{"compound": "monoclinic AuLa3O6", "space_group": "P2/m, monoclinic", "method": "PBEsol", "remark": "without LO-TO splitting", "highest-frequency Γ mode without LO–TO splitting [cm-1]": 628}
{"compound": "rhombohedral BaSiZn2", "space_group": "R3m, rhombohedral", "method": "MACE-MPA-0 (machine-learned potential)", "remark": "without LO-TO splitting", "highest-frequency Γ mode without LO–TO splitting [cm-1]": 238}